Computed values

Compound, Symmetry, Case, Method, Result
AgCuAl2Se4, I-42m, "(103) surface, ending in half a plane of Ag over Se, from the bulk band edges", DFT-r2SCAN, ionisation energy 5.15 eV
SrCaZnAs2(100), "Cmc21, No. 36", terminated by SrCaZnAs2 over SrCaZnAs2, r²SCAN+rVV10, half the trace of the surface stress tensor (tensile positive) 0.1 N/m
SrAu5(0001), "P6/mmm, No. 191", terminated by SrAu2 over 3 Au, DFT-r2SCAN, work function φ 4.06 eV
Y4Ni3Pt, Pm, "(001) surface, ending in Y over Ni, Ni, Y, Y and Pt", DFT-r2SCAN, work function φ 2.53 eV